RPBE ΔSCF on r²SCAN+rVV10 geometries gives a surface Pd atom (bonded to 9 Pd, and to 2 Si of the adsorbate; 0.1 Å above the adsorbate-free surface's top heavy atom) beside reacted Si2H6 (split into 2 × SiH (on Pd) and 4 × H (on Pd)) on pristine palladium (111) substrate (0.95 nm⁻² coverage) (remark: its lab check passed, but had no case like this; other products may be lower) a core-level Pd 3d5/2 binding energy (from the Fermi level, calibrated to one measured line) of 336.43 eV and a core-level Pd 3d5/2 binding-energy shift (relative to the substrate's own line) of 1.34 eV.